DFT results

Cu3PdO4 (Cmmm, no. 65) by r2SCAN+U (remark: the magnetic order is undecided) → largest atomic moment 0.67 μB, magnetisation 0.00 T, lead of parallel spins over the best other order -23 meV per magnetic atom